Within PET-OMat-S (machine-learned potential), WTa2Ge2 (No. 127) is found to have a GH of 78.89 GPa, a Young's modulus E in the Hill approximation of 208.2 GPa, an elastic stiffness coefficient c11 of 283.9 GPa, an elastic stiffness coefficient c12 of 161.3 GPa, an elastic stiffness coefficient c13 of 152.3 GPa and an elastic stiffness coefficient c33 of 239.8 GPa.
IrRuMoO6 (No. 156) was studied in PET-OMat-S (machine-learned potential), where its GH equals 118.7 GPa, its Young's modulus E in the Hill approximation equals 310.3 GPa, its elastic stiffness coefficient c11 equals 407.4 GPa, its elastic stiffness coefficient c12 equals 189.5 GPa, its elastic stiffness coefficient c13 equals 193.7 GPa and its elastic stiffness coefficient c33 equals 445.5 GPa.
Ga6P4SbAs (No. 21) (fixed In6P4SbAs cell) was studied in PET-OMAD-S (machine-learned potential), where its GH equals 29.73 GPa, its Young's modulus E in the Hill approximation equals 60.74 GPa, its ν (Hill average) equals 0.021, its polycrystalline longitudinal elastic wave velocity vl equals 4.025 km s⁻¹, its vt (polycrystal) equals 2.815 km s⁻¹ and its θD from the mean sound velocity equals 302.5 K.
Within SevenNet-l3i5 (machine-learned potential), Rh6MnTa (No. 123) is found to have a GH of 77.95 GPa, a Young's modulus E in the Hill approximation of 209.5 GPa, an elastic stiffness coefficient c11 of 359.9 GPa, an elastic stiffness coefficient c12 of 138.4 GPa, an elastic stiffness coefficient c13 of 184.0 GPa and an elastic stiffness coefficient c33 of 283.4 GPa.
Within PET-MAD-S 1.6 (machine-learned potential), InScS2 (No. 164) is found to have a GH of 20.03 GPa, a Young's modulus E in the Hill approximation of 52.52 GPa, an elastic stiffness coefficient c11 of 87.38 GPa, an elastic stiffness coefficient c12 of 22.47 GPa, an elastic stiffness coefficient c13 of 24.47 GPa and an elastic stiffness coefficient c33 of 99.92 GPa.
In4NP2Sb (No. 156) was studied in PET-OMat-S (machine-learned potential), where its GH equals 21.10 GPa, its Young's modulus E in the Hill approximation equals 56.00 GPa, its elastic stiffness coefficient c11 equals 77.02 GPa, its elastic stiffness coefficient c12 equals 39.29 GPa, its elastic stiffness coefficient c13 equals 37.08 GPa and its elastic stiffness coefficient c33 equals 108.9 GPa.
Sn2Mg2P3Sb (No. 5) was studied in MACE-MPA-0 (machine-learned potential), where its GH equals 19.47 GPa, its Young's modulus E in the Hill approximation equals 52.59 GPa, its ν (Hill average) equals 0.351, its polycrystalline longitudinal elastic wave velocity vl equals 4.713 km s⁻¹, its vt (polycrystal) equals 2.261 km s⁻¹ and its θD from the mean sound velocity equals 251.4 K.
Within EAM (force field), Fe7Co (No. 225) is found to have a GH of 28.85 GPa, a Young's modulus E in the Hill approximation of 79.96 GPa, an elastic stiffness coefficient c11 of 119.4 GPa, an elastic stiffness coefficient c12 of 115.5 GPa, an elastic stiffness coefficient c44 of 87.01 GPa and a ν (Hill average) of 0.386.
Pb3Mg2Se5 (R-3m) was studied in MACE-MPA-0 (machine-learned potential), where its GH equals 24.29 GPa, its Young's modulus E in the Hill approximation equals 62.69 GPa, its elastic stiffness coefficient c11 equals 73.91 GPa, its elastic stiffness coefficient c12 equals 33.33 GPa, its elastic stiffness coefficient c13 equals 37.93 GPa and its elastic stiffness coefficient c33 equals 84.75 GPa.
Rb2LiHoF6 (Fm-3m) was studied in SevenNet-l3i5 (machine-learned potential), where its GH equals 15.18 GPa, its Young's modulus E in the Hill approximation equals 39.93 GPa, its ν (Hill average) equals 0.315, its polycrystalline longitudinal elastic wave velocity vl equals 3.481 km s⁻¹, its vt (polycrystal) equals 1.810 km s⁻¹ and its θD from the mean sound velocity equals 237.5 K.
Within HSE06, ZnPd3Lu2Si4 (No. 115) is found to have a GH of 43.77 GPa, a Young's modulus E in the Hill approximation of 118.4 GPa, an elastic stiffness coefficient c11 of 189.3 GPa, an elastic stiffness coefficient c12 of 79.85 GPa, an elastic stiffness coefficient c13 of 125.2 GPa and an elastic stiffness coefficient c33 of 170.5 GPa.
ordered CdSe0.5Te0.5 (No. 160) (fixed Hg2SeTe cell) was studied in Stillinger-Weber (force field), where its GH equals 24.19 GPa, its Young's modulus E in the Hill approximation equals 61.96 GPa, its elastic stiffness coefficient c11 equals 81.17 GPa, its elastic stiffness coefficient c12 equals 30.98 GPa, its elastic stiffness coefficient c13 equals 28.38 GPa and its elastic stiffness coefficient c33 equals 85.45 GPa.